{"compound": "(10-10)-oriented Ti2Ge surface", "space_group": "P-62m, #189", "system": "11.9 Å thick film", "method": "r²SCAN", "N(E) within ~0.2 eV of EF [states/eV per atom]": 0.896}
{"compound": "Heusler UNi2In", "method": "HSE12s", "N(E) within ~0.2 eV of EF [states/eV per atom]": 0.805, "average Fermi velocity [10⁵ m/s]": 3.522}
{"compound": "Pt8Ag", "space_group": "P-31m", "system": "(0001) surface, 6.8 Å film", "method": "HSE06", "N(E) within ~0.2 eV of EF [states/eV per atom]": 1.061}
{"compound": "HfPd3", "system": "(0001) thin film, ≈12 Å thick, Pd → Pt substitution at the outermost Pd sites", "method": "PBEsol", "N(E) within ~0.2 eV of EF [states/eV per atom]": 0.265}